r2SCAN+rVV10, with independent particles run on BaAg2Sn2 [I4/mmm] finished: k (film, λ = 248 nm) = 2.07, n (film, λ = 248 nm) = 1.58
r2SCAN+U with the gap of HSE06, with independent particles run on NiIrSbO6 [P42nm] finished: k (film, λ = 248 nm) = 0.60, n (film, λ = 248 nm) = 2.23
r2SCAN with the gap of HSE06, with independent particles run on barium bismuth niobate (BaBi2Nb2O9) [Fmm2] finished: k (film, λ = 248 nm) = 0.21, n (film, λ = 248 nm) = 3.10
r2SCAN+U with the gap of HSE06, with independent particles run on double perovskite barium nickel tungstate finished: k (film, λ = 248 nm) = 0.35, n (film, λ = 248 nm) = 3.16
r2SCAN+U+rVV10 with the gap of HSE06, with independent particles run on Li2Mn2Si2O7 [Ama2] finished: k (film, λ = 248 nm) = 0.01, n (film, λ = 248 nm) = 1.85
r2SCAN, with independent particles run on Pr3Mg2Ga9 [Immm] finished: k (film, λ = 248 nm) = 2.83, n (film, λ = 248 nm) = 1.13
r2SCAN+U with the gap of HSE06, with independent particles run on sodium ferrite (NaFeO2) [P63/mmc] finished: k (film, λ = 248 nm) = 0.75, n (film, λ = 248 nm) = 2.38
r2SCAN, with independent particles run on Ba2AuCd5 [Cmcm] finished: k (film, λ = 248 nm) = 1.79, n (film, λ = 248 nm) = 1.05
r2SCAN with the gap of HSE06, with independent particles run on Cs2U3O8(TeO3)2 [P-1] finished: k (film, λ = 248 nm) = 0.45, n (film, λ = 248 nm) = 2.13
r2SCAN+U with the gap of HSE06, with independent particles run on Na3CuFe2O6 [C2/m] finished: k (film, λ = 248 nm) = 0.55, n (film, λ = 248 nm) = 1.95
r2SCAN, with independent particles run on Hf6O2N [P-31m] finished: k (film, λ = 248 nm) = 1.98, n (film, λ = 248 nm) = 1.93
r2SCAN with the gap of HSE06, with independent particles run on Gd(CN2)Cl [P21/m] finished: k (film, λ = 248 nm) = 0.09, n (film, λ = 248 nm) = 2.47
r2SCAN+rVV10, with independent particles run on PrAg2Sn2 [I4/mmm] finished: k (film, λ = 248 nm) = 2.65, n (film, λ = 248 nm) = 1.50
r2SCAN+rVV10, with independent particles run on CsSn6Te8 [Immm] finished: k (film, λ = 248 nm) = 1.81, n (film, λ = 248 nm) = 1.21
r2SCAN+rVV10, with independent particles run on K2Cu2Te5 [Cmcm] finished: k (film, λ = 248 nm) = 1.75, n (film, λ = 248 nm) = 2.36
r2SCAN+U with the gap of HSE06, with independent particles run on Mn2CrSbO6 [P21/c] finished: k (film, λ = 248 nm) = 0.23, n (film, λ = 248 nm) = 2.49